First-principles data

low-cristobalite SiO2(101) (single-silanol coverage: 4.9 nm⁻²), band of the rock of CH3 bonded to Si (the 3rd highest in wavenumber of 3 such; one mode per cell) at the reacting site before the step O-SiMe3* + Al2Me6 → O-Al2Me5* + SiMe4 (earlier: SiMe3(NMe2) binds at O-H and loses NMe2 as HNMe2), cell area 1.6 nm²
functional: PBEsol
remark: not checked against measurements; rough, from few k-points
infrared intensity (per cell, summed over both in-plane directions): 860 km/mol